DFT results

[r²SCAN] AgAl4PdSr2 [Amm2]: computed Eg = 0.00 eV
[HSE06] α-TiNBr [Pmmn]: computed Eg = 1.60 eV
[HSE06] C9H16O5 [P21]: computed Eg = 7.27 eV
[r²SCAN] CrGaPd14 [P4/mmm]: computed Eg = 0.00 eV
[r2SCAN+U] MgNiCoO4 [Imma]: computed Eg = 0.00 eV
[r2SCAN+rVV10] As2Cs2Na2Zn [R-3m]: computed Eg = 1.01 eV
[HSE06] F4MgMn [Cm]: computed Eg = 5.85 eV
[r²SCAN] Ca3Al [Pnma]: computed Eg = 0.00 eV
[HSE06] YbB2O4Cl [P-1]: computed Eg = 3.02 eV
[HSE06] Cs2F6NaRu [Fm-3m]: computed Eg = 2.72 eV
[HSE06] Ba3P4Ta [Pnma]: computed Eg = 0.00 eV
[r2SCAN+rVV10] C14H16N6O4 [P21]: computed Eg = 3.89 eV